| formula | space group | system | experiment | theory | remark | heat of formation [eV/atom] |
|---|---|---|---|---|---|---|
| LuRbOS | R3m, #160 | - | - | DFT (PBE) | - | -2.14 |
| InY₃N₄ | Pm-3m, #221 | - | - | DFT (PBEsol) | - | -1.33 |
| NbTaNaKO₆ | Pmm2, #25 | - | - | r2SCAN meta-GGA | doubtful: it includes the strain energy of another functional's geometry | -2.86 |
| SnCdGe₂O₇ | C2, #5 | - | - | PBE+D3 | doubtful: it includes the strain energy of another functional's geometry | -1.54 |
| SnCdZnO₄ | Pmc2₁, #26 | - | - | MACE-MPA-0 (machine-learned potential) | - | -1.52 |
| OsIrCu₂O₆ | R-3, #148 | - | - | DFT (PBE) | - | -0.65 |
| AgLi₃PCl | R3m, #160 | - | - | WC | doubtful: it includes the strain energy of another functional's geometry | -0.70 |
| MoWTe₄ | Pmn2₁, #31 | - | - | DFT-LDA | doubtful: it includes the strain energy of another functional's geometry | -0.12 |
| GaInO₃ | R3c, #161 | - | - | BLYP | doubtful: it includes the strain energy of another functional's geometry | -1.59 |
| SnSi₃Ge₄ | P-43m, #215 | - | - | revPBE | doubtful: it includes the strain energy of another functional's geometry | 0.09 |
| InAg₃S₂ | Ibam, #72 | - | - | PBE+D3(BJ) | doubtful: it includes the strain energy of another functional's geometry | -0.02 |
| YScAlN3 | P3m1 | - | - | PET-OMAD-S (machine-learned potential) | - | -1.64 |
| B2 AuLu | - | - | - | PET-MAD-S 1.6 (machine-learned potential) | - | -0.92 |
| galena (PbS) | Fm-3m, #225 | - | formation enthalpy -100.4 kJ/mol (298 K) | DFT (PBEsol) | - | -0.59 |
| SnHfS₂Se₂ | C2/m, #12 | freestanding sheet, 1L nanosheet | - | PBE+D3(BJ) | - | -0.82 |
| GeSb₂STe₃ | R3m, #160 | freestanding sheet, 1L nanosheet | - | rev-vdW-DF2 | - | -0.10 |
| PbBiBa₂O₆ | C2/m, #12 | - | - | r2SCAN meta-GGA | - | -2.00 |
| GaScO3 | R32 | - | - | DFT (PBE) | doubtful: it includes the strain energy of another functional's geometry | -2.61 |
| RbLi2Au3 | P-3m1 | - | - | DFT (PBEsol) | doubtful: it includes the strain energy of another functional's geometry | -0.28 |
| Pt₂SSe₃ | P2/m, #10 | freestanding sheet, 1L nanosheet | - | PBE+D3(BJ) | - | -0.31 |
| MnCoNi2 | Pmmm | - | - | PET-OMat-S (machine-learned potential) | - | -0.02 |
| CGeSi₄ | Imm2, #44 | - | - | DFT (PBEsol) | - | 0.26 |
| 3R-NbS₂ | - | freestanding sheet, 1L nanosheet | - | SevenNet-0 (machine-learned potential) | doubtful: it includes the strain energy of another functional's geometry | -1.01 |
| NaLiNb2Br12 | Pc | sheet, 1 layer | - | r2SCAN+D3(BJ)-ATM+SOC | doubtful: it includes the strain energy of another functional's geometry | -1.36 |